{"formula": "Ti4AlCN2", "sg": "P63/mmc", "case": "Pb substituting for Al, 12.5% Pb", "xc": "OFR2", "density of states within about 0.4 eV of the Fermi level [states/eV per atom]": 0.401}
{"formula": "Zr12Ag2ZnGa", "sg": "Fm-3", "xc": "BLYP", "density of states within about 0.4 eV of the Fermi level [states/eV per atom]": 1.032}
{"formula": "Zn2Al3", "sg": "P-3m1, #164", "xc": "HSE06", "density of states within about 0.4 eV of the Fermi level [states/eV per atom]": 0.318}
{"formula": "ZnNiGaO4", "sg": "Imma", "xc": "AM05", "density of states within about 0.4 eV of the Fermi level [states/eV per atom]": 0.282, "spin polarisation near the Fermi level [%]": 62.78, "largest spin moment on one atom [μB]": 0.700}
{"formula": "ZrHgS2", "sg": "R-3m, #166", "xc": "PBEsol", "remark": "doubtful: it relaxed to a cell whose proportions differ from the given one's by over 8%", "bulk modulus [GPa]": 25}
{"formula": "YWO4", "sg": "C2/c, #15", "case": "(0 1 0)-oriented surface, 10.9 Å slab", "xc": "SevenNet-0 (machine-learned potential)", "surface energy [J/m2]": 0.51}
{"formula": "Ba3SiS3O2", "sg": "Cmm2, #35", "xc": "r2SCAN", "median energy of the optical transitions [eV]": 7.255}
{"formula": "KNaZn3O4", "sg": "Cm, #8", "case": "neutral oxygen vacancy (V_{O}) (next to 3 Zn), 27-atom simulation cell, with respect to the elemental phases", "xc": "PBEsol", "formation energy [eV]": 3.70}
{"formula": "MgLa2Ir3Ge4", "sg": "P-4m2", "case": "In substituting for Mg, 1 in 4", "xc": "AM05", "remark": "doubtful: it includes the strain energy of another functional's geometry", "substitution energy [eV]": 0.35}
{"formula": "NiAl6", "sg": "R-3, #148", "case": "(0001)-oriented surface, 11.2 Å slab", "xc": "PBEsol", "remark": "doubtful", "density of states within about 0.2 eV of the Fermi level [states/eV per atom]": 0.388}
{"formula": "Pd2AuSe3", "sg": "P-3m1, #164", "case": "bismuth at the gold position (Bi_{Au}), 1 in every 6 substituted", "xc": "HSE06", "substitution energy [eV]": -1.13}
{"formula": "Sr2CaCr3Ni3P6", "sg": "F222, #22", "xc": "MACE-MPA-0 (machine-learned potential)", "transverse speed of sound in a polycrystal [km/s]": 2.526, "elastic Debye temperature [K]": 325.6}